Formula; Case; Theory; Remark; Result
free-standing (100) slab of nonpolar orthorhombic (Pbcn) Hf0.5Zr0.5O2 with 6 cation layers; indexed on a 4.9 × 5.7 × 5.2 Å cell, Hf and Zr in alternate planes, with 1 H2O taken up on each face per 30 Å² cell; r2SCAN+rVV10; "not checked against measurements; sensitive to the arrangement of H; the k-mesh can miss a band edge"; "ionization energy averaged over both surfaces 6.80 eV; average electron affinity (EA) of the top and bottom surfaces 2.44 eV; theoretical band gap (counting any surface states) 4.4 eV"
unsupported (001) nanosheet comprising 4 cationic layers of orthorhombic Pca21-HfO2; polar axis c, with 2 H2O taken up on each face per 26 Å² cell; one-shot HSE06 on r2SCAN+rVV10 orbitals and geometries; "this method missed its lab check; it may have no barrier to the lower form; sensitive to the arrangement of H; only metastable; the k-mesh can miss a band edge"; "bulk-based ionization potential (IP) of the positive polar face 5.33 eV; ionisation energy I from bulk Ev at the surface with negative bound charge 6.05 eV"
a free-standing (001) film of 8 cation layers cut from tetragonal (P42/nmc) ZrO2; indexed on a 3.6 × 3.6 × 5.2 Å cell, with 2 H2O taken up on each face per 26 Å² cell; one-shot HSE06 on r2SCAN+rVV10 orbitals and geometries; "not checked against measurements; it may have no barrier to the lower form; sensitive to the arrangement of H; only metastable; the k-mesh can miss a band edge"; "ionization energy averaged over both surfaces 7.35 eV; average electron affinity (EA) of the top and bottom surfaces 1.69 eV; theoretical band gap (counting any surface states) 5.7 eV"